{"formula": "Mg4ZnO5", "sg": "Immm", "case": "-3% biaxial strain in the (010) plane, other dimensions held", "xc": "PET-OMat-S (machine-learned potential)", "total energy per atom referenced to zero strain [meV per atom]": 22.22, "⟨σ_∥⟩ (tension positive) [GPa]": -13.19}
{"formula": "InGaAlN3", "sg": "P3m1", "case": "-2% biaxial strain in the (11-20) plane", "xc": "PET-OMat-S (machine-learned potential)", "total energy per atom referenced to zero strain [meV per atom]": 11.07, "⟨σ_∥⟩ (tension positive) [GPa]": -6.990}
{"formula": "AgMgCl3", "sg": "P-31m, #162", "case": "+2.4% biaxial strain in the (11-20) plane, other dimensions held", "xc": "r2SCAN meta-GGA", "total energy per atom referenced to zero strain [meV per atom]": 4.167, "⟨σ_∥⟩ (tension positive) [GPa]": 1.110}
{"formula": "fergusonite NbLuO4", "sg": "C2/c, #15", "case": "+2% biaxial strain in the (001) plane", "xc": "DFT (PBEsol)", "total energy per atom referenced to zero strain [meV per atom]": 5.791, "⟨σ_∥⟩ (tension positive) [GPa]": 3.644}
{"formula": "K2Li2SeTe", "sg": "P4mm", "case": "+2.4% uniaxial strain along [110], other dimensions held", "xc": "DFT (PBEsol)", "total energy per atom referenced to zero strain [meV per atom]": 1.947, "σ_uniaxial (tensile > 0) [GPa]": 1.032}
{"formula": "AlP", "sg": "P42/mnm, #136", "case": "-3% biaxial strain in the (100) plane", "xc": "r2SCAN+D3(BJ)-ATM", "total energy per atom referenced to zero strain [meV per atom]": 12.46, "⟨σ_∥⟩ (tension positive) [GPa]": -3.099}
{"formula": "Mg2Pb3S5", "sg": "R-3m", "case": "-2% uniaxial strain along [1-100]", "xc": "DFT (PBEsol)", "total energy per atom referenced to zero strain [meV per atom]": 1.980, "σ_uniaxial (tensile > 0) [GPa]": -1.415}
{"formula": "ZrP2O6F2", "sg": "P-3m1, #164", "case": "+2% biaxial strain in the (0001) plane", "xc": "SevenNet-0+D3(BJ) (machine-learned potential)", "total energy per atom referenced to zero strain [meV per atom]": 6.011, "⟨σ_∥⟩ (tension positive) [GPa]": 3.614}
{"formula": "chalcopyrite AlCuSe2", "case": "+2.25% uniaxial strain along [110], other dimensions held", "xc": "r2SCAN meta-GGA", "total energy per atom referenced to zero strain [meV per atom]": 3.991, "σ_uniaxial (tensile > 0) [GPa]": 2.574}
{"formula": "Al3In2N5", "sg": "R3m, #160", "case": "+2% biaxial strain in the (0001) plane", "xc": "r2SCAN meta-GGA", "total energy per atom referenced to zero strain [meV per atom]": 11.14, "⟨σ_∥⟩ (tension positive) [GPa]": 6.975}
{"formula": "ZnMgSe2", "sg": "P3m1, #156", "case": "-2% uniaxial strain along [0001]", "xc": "DFT (PBEsol)", "total energy per atom referenced to zero strain [meV per atom]": 2.400, "σ_uniaxial (tensile > 0) [GPa]": -1.438}
{"formula": "VCa2AsO7", "sg": "Cm, #8", "case": "+0.5% uniaxial strain along [100]", "xc": "mBEEF", "total energy per atom referenced to zero strain [meV per atom]": 0.111, "σ_uniaxial (tensile > 0) [GPa]": 0.260}
{"formula": "TiWCu", "sg": "P4/nmm", "case": "+3.6% biaxial strain in the (110) plane", "xc": "EAM (force field)", "total energy per atom referenced to zero strain [meV per atom]": 29.78, "⟨σ_∥⟩ (tension positive) [GPa]": 7.968}
{"formula": "SnSi3", "sg": "P3m1, #156", "case": "+1.5% biaxial strain in the (0001) plane, other dimensions held", "xc": "GFN1-xTB (tight binding)", "total energy per atom referenced to zero strain [meV per atom]": 5.258, "⟨σ_∥⟩ (tension positive) [GPa]": 2.259}
{"formula": "SrLiP", "sg": "P-6m2, #187", "case": "+2.4% biaxial strain in the (11-20) plane, other dimensions held", "xc": "CHGNet 0.3.0 (machine-learned potential)", "total energy per atom referenced to zero strain [meV per atom]": 7.061, "⟨σ_∥⟩ (tension positive) [GPa]": 1.998}
{"formula": "RhLiF4", "sg": "Cmmm, #65", "case": "+2.4% uniaxial strain along [010], other dimensions held", "xc": "DFT (PBEsol)", "total energy per atom referenced to zero strain [meV per atom]": 0.657, "σ_uniaxial (tensile > 0) [GPa]": 0.705}
{"formula": "KCsBrI", "sg": "R3m, #160", "case": "-1% uniaxial strain along [0001]", "xc": "PET-OMat-S (machine-learned potential)", "total energy per atom referenced to zero strain [meV per atom]": 0.143, "σ_uniaxial (tensile > 0) [GPa]": -0.095}
{"formula": "Al2Ga3P2Sb3", "sg": "R3m, #160", "case": "+1% biaxial strain in the (0001) plane", "xc": "DFT (PBEsol)", "total energy per atom referenced to zero strain [meV per atom]": 2.166, "⟨σ_∥⟩ (tension positive) [GPa]": 1.361}
{"formula": "Cs2SeCl4Br2", "sg": "I4/mmm, #139", "case": "-3% biaxial strain in the (001) plane", "xc": "PET-OMat-S (machine-learned potential)", "total energy per atom referenced to zero strain [meV per atom]": 3.460, "⟨σ_∥⟩ (tension positive) [GPa]": -0.574}
{"formula": "AlHg2LiSe4", "sg": "I-4, #82", "case": "+3% biaxial strain in the (110) plane, other dimensions held", "xc": "PET-MAD-S 1.6+D3(BJ) (machine-learned potential)", "total energy per atom referenced to zero strain [meV per atom]": 14.19, "⟨σ_∥⟩ (tension positive) [GPa]": 2.763}
{"formula": "ZnCd3Se3Te", "sg": "Cm, #8", "case": "+1.5% uniaxial strain along [100]", "xc": "r2SCAN meta-GGA", "total energy per atom referenced to zero strain [meV per atom]": 0.982, "σ_uniaxial (tensile > 0) [GPa]": 0.733}
{"formula": "Mo2HfO8", "sg": "P-3m1, #164", "case": "-2.4% biaxial strain in the (0001) plane", "xc": "r2SCAN+rVV10", "total energy per atom referenced to zero strain [meV per atom]": 5.039, "⟨σ_∥⟩ (tension positive) [GPa]": -2.602}
{"formula": "ZnAg2GeTe4", "sg": "I-4, #82", "case": "+2.4% shear strain between [100] and [001]", "xc": "DFT (PBEsol)", "total energy per atom referenced to zero strain [meV per atom]": 1.241, "shearing stress [GPa]": 0.561}
{"formula": "rutile SnO2", "case": "+2.4% uniaxial strain along [001]", "xc": "PET-OMAD-S (machine-learned potential)", "total energy per atom referenced to zero strain [meV per atom]": 5.999, "σ_uniaxial (tensile > 0) [GPa]": 6.563}
{"formula": "GaAlB2N4", "sg": "Amm2", "case": "-0.8% biaxial strain in the (001) plane", "xc": "PET-OMAD-S (machine-learned potential)", "total energy per atom referenced to zero strain [meV per atom]": 1.549, "⟨σ_∥⟩ (tension positive) [GPa]": -3.834}
{"formula": "Bi2CsF7", "sg": "Cmmm, #65", "case": "+1.5% uniaxial strain along [001], other dimensions held", "xc": "PET-MAD-S 1.6 (machine-learned potential)", "total energy per atom referenced to zero strain [meV per atom]": 1.802, "σ_uniaxial (tensile > 0) [GPa]": 1.984}
{"formula": "HfSSe", "sg": "P3m1, #156", "case": "-2.4% biaxial strain in the (0001) plane, other dimensions held", "xc": "PET-OMat-S+D3(BJ) (machine-learned potential)", "total energy per atom referenced to zero strain [meV per atom]": 12.86, "⟨σ_∥⟩ (tension positive) [GPa]": -3.911}
{"formula": "WAs2", "sg": "C2/m, #12", "case": "+2.4% biaxial strain in the (010) plane, other dimensions held", "xc": "PET-OMat-S (machine-learned potential)", "total energy per atom referenced to zero strain [meV per atom]": 20.47, "⟨σ_∥⟩ (tension positive) [GPa]": 7.362}
{"formula": "Zn2HgMgTe4", "sg": "P3m1, #156", "case": "-3% biaxial strain in the (0001) plane, other dimensions held", "xc": "r2SCAN meta-GGA", "total energy per atom referenced to zero strain [meV per atom]": 18.78, "⟨σ_∥⟩ (tension positive) [GPa]": -3.388}
{"formula": "Ba2SnPbO6", "sg": "C2/m", "case": "+2% uniaxial strain along [100]", "xc": "PBEsol+D3(BJ)", "total energy per atom referenced to zero strain [meV per atom]": 3.115, "σ_uniaxial (tensile > 0) [GPa]": 3.255}
{"formula": "Pb2SnS3", "sg": "Immm", "case": "+0.5% biaxial strain in the (010) plane", "xc": "r2SCAN meta-GGA", "total energy per atom referenced to zero strain [meV per atom]": 0.610, "⟨σ_∥⟩ (tension positive) [GPa]": 0.741}
{"formula": "stannite HgCu2GeS4", "sg": "I-42m, #121", "case": "+1% biaxial strain in the (110) plane, other dimensions held", "xc": "r2SCAN+SOC", "total energy per atom referenced to zero strain [meV per atom]": 2.147, "⟨σ_∥⟩ (tension positive) [GPa]": 1.698}